DFT-HSE06 gives Ge_Al-Ti_Al in alpha-Al2O3 an Eb (positive means attraction) for Ge_Al⁺ + Ti_Al⁺ ⇌ (Ge_Al-Ti_Al)²⁺ of -0.37 eV, an Eb (positive means attraction) for Ge_Al⁺ + Ti_Al⁰ ⇌ (Ge_Al-Ti_Al)⁺ of 0.08 eV, an Eb (positive means attraction) for Ge_Al⁻ + Ti_Al⁰ ⇌ (Ge_Al-Ti_Al)⁻ of 0.17 eV and an Eb (positive means attraction) for Ge_Al⁻ + Ti_Al⁻ ⇌ (Ge_Al-Ti_Al)²⁻ of -0.28 eV.
DFT-r2SCAN predicts that O_C-O_C in 3C-SiC has an Eb (positive means attraction) for O_C²⁺ + O_C²⁺ ⇌ (O_C-O_C)⁴⁺ of -1.59 eV and an Eb (positive means attraction) for O_C⁺ + O_C⁺ ⇌ (O_C-O_C)²⁺ of 0.60 eV.
DFT-r2SCAN predicts that O_As-Si_Ga in zinc blende GaAs (remark: the host may rearrange around O_As(-1)) has an Eb (positive means attraction) for O_As⁻ + Si_Ga⁺ ⇌ (O_As-Si_Ga)⁰ of 0.89 eV.
PBE0 gives Mg_Hf-Zr_Hf in baddeleyite-type HfO2 an Eb (positive means attraction) for Mg_Hf⁰ + Zr_Hf⁰ ⇌ (Mg_Hf-Zr_Hf)⁰ of 0.03 eV and an Eb (positive means attraction) for Mg_Hf²⁻ + Zr_Hf⁰ ⇌ (Mg_Hf-Zr_Hf)²⁻ of 0.06 eV.